First-principles data

Compound	Symmetry	Case	Theory	Remark	Energy of substitution [eV]
rhombohedral indium sesquioxide	-	Pd-on-In substitution, 1 in 12	r2SCAN	-	4.32
thortveitite-type scandium pyrogermanate	-	Cu-on-Ge substitution, 1 in 8	r2SCAN+rVV10	-	6.31
LaAgSeTe	P21/c	I substituting for Te, 1 in 8	r2SCAN+rVV10+SOC	doubtful: it includes the strain energy of another functional's geometry	0.52
copper gallium telluride (CuGaTe2)	P3m1, trigonal	I-on-Te substitution (next to 3 Cu and 1 Ga), 1 in 18	SCAN+rVV10	doubtful: it includes the strain energy of another functional's geometry	0.23